First-principles data

Q: What does DFT-r2SCAN give for Al3Cu2 (P-3m1, No. 164) (ε_biax = -0.8% in the (0001) plane)?
A: The min. optical phonon freq. at Γ (imag. as negative) is 136.8 cm-1.

Task: estimate the DFT-PBE result for CoNi3Si8 (Pmmm, No. 47) (ε_biax = +1% in the (001) plane).
Answer: min. optical phonon freq. at Γ (imag. as negative) 112.1 cm-1